Computed values

the reaction SiI3CH3* → SiI2CH3* + I* on Si/Ti-terminated Ti5Si3(0001); harmonic transition-state theory on optB88-vdW//rev-vdW-DF2 (remark: the same calculation in rev-vdW-DF2 missed its lab check on barriers; the program warned about an electronic state; it probably has a faster way to split; DFT didn't follow the whole path); log₁₀ of the forward rate constant kf (s⁻¹) at 200 °C: 10.6; log₁₀ of the forward rate constant kf (s⁻¹) at 300 °C: 10.9; log₁₀ of the forward rate constant kf (s⁻¹) at 400 °C: 11.2; log10(k_rev/s⁻¹) at 300 °C, per site at unit coverages: -17.3; log10 of the reaction probability per gas-surface collision at 300 °C: 0.0